When the (211) twin boundary in rutile SnO2 is calculated with DFT (r2SCAN) (remark: not checked against measurements), the work of separation is 2.61 J/m².
We ran rev-vdW-DF2 on the Ru cluster of 4 atoms on β-Si3N4(10-10) carrying 4.5 NH2/nm² and 4.5 NH/nm² (lowest form found, unreacted with the surface) (remark: the same calculation in r2SCAN+rVV10 missed its lab check; may include a change of the surface itself; rests on an intact structure that is metastable against reacting with the surface) and found that its binding energy per atom against isolated adatoms (positive if bound) is 1.99 eV and its energy to detach one atom as an isolated adatom is 3.73 eV.